monoclinic Nb2Pt2SSe7 (Pm) by PBE+D3(BJ) => mean Nb–neighbor distance (8 nearest neighbors) 2.698 Å